DFT results

Mg₂C₃ (dimagnesium tricarbide) (space group C2/m) by DFT-HSE06 => mean atomic volume 11 Å³ per atom
Sc₃S₄ (space group I4/mmm), (100) in-plane biaxial strain of -0.8% by DFT-HSE06 => calculated band gap Eg 0.0 eV
YNiHgSi₂ (space group I4̄m2) by DFT-PBEsol => electronic DOS in a window of about ±0.2 eV centered on the Fermi energy 0.243 states/eV per atom, VRH shear modulus G 54.63 GPa, Young's modulus (Voigt–Reuss–Hill average) 142.5 GPa, second-order elastic constant C11 178.3 GPa, second-order elastic constant C12 76.01 GPa, second-order elastic constant C13 95.38 GPa
Mg₂CoSn (space group P6₃/mmc), +1% uniaxial deformation along [112̄0] by DFT-PBEsol (remark: without LO-TO splitting) => highest phonon wavenumber at q = 0 (without LO–TO splitting) 288 1/cm
Ir₈PdPt (space group P4/m) by PET-OMat-S (machine-learned potential) => polycrystalline transverse sound velocity 2.798 km/s, Debye temperature derived from elastic moduli 378.8 K
Al₄AsS₃ (space group I4/mmm) by SevenNet-0 (machine-learned potential) => formation energy from the elements -0.4 eV/atom
Ba2LaTaO6 (space group R-3) by AM05 => calculated direct gap Eg,dir 3.767 eV
Rb₂NaLiS₂ (space group P4̄m2), in the K₂NaLiS₂ lattice by DFT-PBEsol => lowest Γ-point phonon frequency excluding acoustic modes (imaginary reported as negative) 72.78 1/cm
Sr2MnZnO2Se2 (space group Cm) by r2SCAN+rVV10 => max. atomic spin moment ms 3.884 Bohr magnetons
HfMoGe₄ (space group C2/m) by DFT-r2SCAN => lowest Γ-point phonon frequency excluding acoustic modes (imaginary reported as negative) 126.8 1/cm
BaEu4Sc (space group P4/mmm) by PET-OMat-S (machine-learned potential) => second-order elastic constant C44 13.12 GPa, VRH Poisson's ratio 0.228, longitudinal sound speed in the polycrystalline material 2.221 km/s, polycrystalline transverse sound velocity 1.319 km/s, Debye temperature derived from elastic moduli 124.9 K
NbMo2RuN4 (space group P3m1) by DFT-r2SCAN => electronic DOS in a window of about ±0.2 eV centered on the Fermi energy 0.483 states/eV per atom